DFT results

According to r2SCAN+rVV10, a Si atom (in C3H11HfO3Si; bonded to O and 3 C) of the adsorbed product of the step Hf-O-H* + SiMe3(NMe2) → Hf-O-SiMe3* + HNMe2 (earlier: HfCl4 binds at O-H and loses Cl as HCl, then H2O replaces the grafted group's Cl with OH, releasing HCl (three times)) on hydroxylated α-cristobalite SiO₂(101) (single silanols, 4.9 OH/nm²) (adsorbed at a surface density of 0.61 × 10¹⁴ per cm²) (remark: the product may have lower forms) has a d_Si-O of 1.66 Å, a smallest bond length d(Si–C) of 1.86 Å, a longest Si–C bond length of 1.87 Å and a vertical distance above the highest heavy atom of the adsorbate-free surface of 2.5 Å.